Computed values

formula, system, theory, remark, "ideal coercive field from the steepest point of the switching energy profile, forward [MV/cm]", intrinsic Ec from the steepest slope of the path (backward) [MV/cm]
Pca2₁ ZrO2 with 3.12% V on cation sites and 1.56% N on anion sites, "zero stress, single Zr31VO63N SQS cell, homogeneous polarization switching with polar and spacer layers interchanged", DFT-r2SCAN, the same calculation in r2SCAN+rVV10 missed its lab check; real films switch at far lower fields, 9.3, 7.3
polar orthorhombic (Pca21) HfO2 with Y on 12.5% of the cation sites and compensating vacancies on 3.12% of the O sites, "(111) film at 0% biaxial strain, one quasi-random Hf28Y4O62 cell, uniform polarization reversal through the tetragonal structure", DFT-PBEsol, the same calculation in r2SCAN+rVV10 missed its lab check; the tetragonal structure is distorted; real films switch at far lower fields, 14.1, 8.3